First-principles data

crystal	space group	system	functional	remark	result
entrance-channel complex of the gas-phase TiH₂F₂ + BH₃ → TiH₃F + BH₂F exchange reaction	-	singlet	ωB97X-D3(BJ)	-	B–F separation for the bond created by the reaction 3.33 angstrom; Mayer bond order of the B–F bond formed in the reaction 0.00
magnesium- and zirconium-codoped wurtzite AlN, with 8.33% and 8.33% of cation sites occupied, respectively	-	(0001) film at +2% biaxial strain, one quasi-random Al40Mg4Zr4N48 cell, uniform polarization reversal through the layered hexagonal structure	r2SCAN	the same calculation in r2SCAN+rVV10 missed its lab check; real films switch at far lower fields	intrinsic E_c from the steepest slope of the path (forward) 21.3 MV/cm; intrinsic coercive field from the maximum slope of the switching path, backward 20.9 MV/cm
interstitial H in amorphous In-Ga oxide (In:Ga = 1:5)	-	180-atom sample no. 1, Fermi level at the conduction band minimum, against ½H2	HSE06 (relaxed in HSE06)	a learned potential made the glass; not checked against measurements; includes a lasting rearrangement of the glass	most-stable-site formation energy (charge -1, OH plus two adjacent trapped electrons) 0.33 eV
the reaction Ti(N(CH3)2)2Cl2* + Si* → Ti(N(CH3)2)2Cl* + SiCl* on Si/Ti-terminated C54-TiSi2(131) (axes a < b < c)	-	-	rev-vdW-DF2	this method missed its lab check; the saddle has no imaginary mode on a rigid slab; the barrier may be too low, as DFT didn't follow the whole path	activation energy relative to the separately adsorbed reactants 1.31 eV
amorphous oxide with a metal composition of In:Ga:Zn = 1:4:1	-	O atom (bonded to 3 Ga; 2.67 Å from the defect) at interstitial H (charge +1; as a hydroxyl; nearest metals Ga at 2.3 Å, In at 2.8 Å, Ga at 3.0 Å, Zn at 3.1 Å and Ga at 3.2 Å)	LAK on r²SCAN geometries	such values missed their lab check; a learned potential made the glass; includes a lasting rearrangement of the glass	¹⁷O C_Q 5.31 MHz
H₂* + Cl* → HCl* + H* step on Al/Co-terminated CoAl(110) bearing a Cl precoverage of 7.7 atoms per nm²	-	0.91 nm² cell	rev-vdW-DF2	DFT didn't follow the whole path	r‡(H–H), breaking bond 0.76 angstrom; H–Cl distance in the transition state, forming bond 2.70 angstrom; ν‡ (magnitude of the imaginary frequency, fixed slab) 349 cm-1; net Bader charge on the adsorbate in the activated complex -0.75 e; ZPE difference between transition state and initial state 0.07 eV
Sb migration along the Σ5 (310)[001] symmetric tilt grain boundary in fcc Rh	-	-	RPBE	the same calculation in r2SCAN missed its lab check; may depend on the cell's width	Q along [001] (formation + migration) 1.46 eV; change in diffusion activation energy from bulk to boundary (direction of lowest activation energy) -1.65 eV; activation energy in the easiest direction minus the bulk value, plus the segregation energy -2.29 eV
gallium- and gadolinium-codoped wurtzite AlN, with 16.7% and 16.7% of cation sites occupied, respectively	-	stress-free, one quasi-random Al32Ga8Gd8N48 cell	HSE06 on r²SCAN+rVV10 geometries	this method missed its lab check; 4f levels left out	calculated band-gap energy (counting any defect levels) 3.96 eV
amorphous oxide with a metal composition of In:Ga:Zn = 1:2:1	-	O atom (neighbours Ga at 1.91 Å (which has 5 O), Ga at 1.97 Å (5 O), Ga at 1.97 Å (6 O); 2.43 Å from the defect) at interstitial H (charge -1; as H on metal; nearest metals Zn at 1.6 Å, Ga at 1.8 Å, Ga at 2.6 Å, Ga at 3.2 Å and In at 3.2 Å)	r2SCAN	not checked against measurements; a learned potential made the glass; usually not the lowest form at this charge; includes a lasting rearrangement of the glass; without the cell's charged background, about 0.2 eV higher per unit of positive charge; with the core hole its sign may differ	O 1s binding energy shift in the initial-state approximation, relative to the O mean in the pristine film -0.47 eV; initial-state ΔBE(O 1s) vs. the same atom without the defect -0.93 eV
SiO2 on 4H-SiC(1-100)	-	Si atom (bonded to 4 O at 1.59 to 1.77 Å; 3.9 Å from the defect's centre; 3.0 Å into the amorphous SiO2 from the interface) at an O vacancy (charge +2; 4.6 Å into the amorphous SiO2 from the interface) in a stack	HSE06 ΔSCF	atoms' shifts narrowly missed their lab check; one small model of the interface; atoms move off their sites; the frozen core made Si's shifts 12% too large in test molecules; not converged with the cell's size	Si 2p binding energy shift with respect to the same atom without the defect 1.09 eV
adsorbed Cl atom on the Si-terminated NbSi₂(10-12) surface precovered with 7.8 CH₃/nm²	-	1.53 nm² cell	r²SCAN+rVV10//rev-vdW-DF2	the same calculation in rev-vdW-DF2 missed its lab check on clean surfaces; the surface itself rearranges; may include a further rebuilding of the surface	E_ad (negative = bound) -3.49 eV; ΔE_ads relative to the clean surface (positive = weaker adsorption) 0.32 eV
Pd₂Si	P-62m	Zr diffusion via vacancies, on Pd's site, paired with a vacancy of Pd	r2SCAN	-	net Bader charge of the Zr atom in the transition state 1.69 e; transition-state zirconium magnetic moment 0 μ_B; V_rel (saddle point) 7.4 Å^3; nearest zirconium-silicon distance at the transition state 2.75 angstrom; nearest zirconium-palladium distance at the transition state 2.75 angstrom
zinc-blende GaP	F-43m	Si–N defect pair (SiGa–NP), charge 0, C3v symmetry, local vibrational mode: the highest of 2, shared by the defect's N and Si	HSE06 at r²SCAN's lattice	-	ω_harm (64-site cell, 1 k-point) 565 cm-1
wurtzite GaN	P6₃mc	Mg–Al defect pair (MgGa–AlGa), charge 0, spin 1/2, about C1 symmetry, nucleus: Al with 4 N at 1.85 to 1.91 Å, part of the defect, 3.8 Å from the atom with the most spin	PBEsol on HSE06 geometries	may not be the lowest state of this charge; not fully relaxed; the cell is far too small for this state; not a gapped ground state in this method	²⁷Al quadrupolar coupling constant -3.63 MHz; net unpaired spin inside the atomic Voronoi polyhedron 0.001 electrons
amorphous-phase In₂O₃	-	9 non-hydroxyl O atoms (those within 4 Å of the defect) at interstitial H (charge -1; as a hydroxyl; nearest metals In at 2.4 Å, In at 2.6 Å, In at 2.6 Å, In at 2.9 Å and In at 2.9 Å)	r2SCAN	not checked against measurements; a learned potential made the glass; it may ionize in a larger cell; metals trap two of the electrons, and in HSE06 such forms are almost never as stable as charge +1; includes a lasting rearrangement of the glass; without the cell's charged background, about 0.2 eV higher per unit of positive charge	mean initial-state O 1s core-level shift (CLS) in binding energy vs. the same atoms without the defect -0.08 eV
H interstitial defect near the SiO₂–GaN(1-100) interface	-	0.1 Å into the amorphous SiO2 from interface 1, bonded to 1 O at charge +1, bonded to 1 Si at charge -1	TASK	one site in one model; the H stays a proton, with its electrons on the stack's own atoms; its depth differs with its charge; the same calculation in HSE06 missed its lab check	effective Hubbard correlation energy U of the defect at charge 0 -1.07 eV